Calculated properties

We ran HSE12 on the (001) face of triclinic V3Mo3Al (space group P-1, triclinic) (film 11.4 angstroms in thickness) and found that its work function φ is 4.48 eV.

When the (101) face of tetragonal Nb4GaGe (space group P4/mcc, tetragonal) (film 6.0 angstroms in thickness) is calculated with vdW-DF2, the work function φ is 4.22 eV.

We ran PBEsol+SOC on the (110) surface of Co4Pt (space group I4/m) (4.0 Å film) and found that its work function φ is 4.30 eV.

When the (100) face of tetragonal La4HfAs5 (space group I4, tetragonal) (film 9.4 angstroms in thickness) is calculated with DFT (r2SCAN), the work function φ is 3.07 eV.

When the (100) face of tetragonal SrCo2GeP (space group I4mm, tetragonal) (film 3.8 angstroms in thickness) is calculated with DFT (PBEsol), the work function φ is 4.41 eV.

When the (100) face of tetragonal MgHfZn (space group P4/nmm, tetragonal) (film 8.0 angstroms in thickness) is calculated with DFT (PBEsol), the work function φ is 3.59 eV.

We ran WC on the (001) face of orthorhombic WPt2 (space group Cmcm, orthorhombic) (film 9.0 angstroms in thickness) and found that its work function φ is 5.40 eV.

We ran DFT (r2SCAN) on the (11-20) face of hexagonal Zr2Se (space group P63/mmc, hexagonal) (film 3.5 angstroms in thickness) and found that its work function φ is 4.16 eV.

We ran DFT (r2SCAN) on a two-dimensional structure of monoclinic WSnS2Te2 (space group Cm, monoclinic) (3L) (remark: doubtful) and found that its work function φ is 5.42 eV.

When the (11-20) face of trigonal IrRhCoCu (space group P3m1, trigonal) (film 5.3 angstroms in thickness) is calculated with DFT (PBEsol), the work function φ is 4.84 eV.

When the (100) face of monoclinic HgSn3SbAs (space group P21/m, monoclinic) (film 8.7 angstroms in thickness) is calculated with r2SCAN+SOC, the work function φ is 4.22 eV.

When the (010) surface of YIrSi (space group Pnma) (8.4 Å film) is calculated with HSEsol, the work function φ is 3.72 eV.

When the (001) face of tetragonal MoIr2 (space group I41/amd, tetragonal) (film 17.3 angstroms in thickness) is calculated with DFT (r2SCAN), the work function φ is 5.07 eV.

When the (010) face of monoclinic Ti3VC2N2 (space group Cm, monoclinic) (film 7.4 angstroms in thickness) is calculated with DFT (PBEsol), the work function φ is 3.65 eV.

When the (100) face of monoclinic Sr2PtZn (space group P21/m, monoclinic) (film 17.3 angstroms in thickness) is calculated with N12, the work function φ is 2.70 eV.

We ran hybrid DFT (HSE06) on the (10-10) face of trigonal RhAuSn2 (space group P-3m1, trigonal) (film 10.8 angstroms in thickness) and found that its work function φ is 4.36 eV.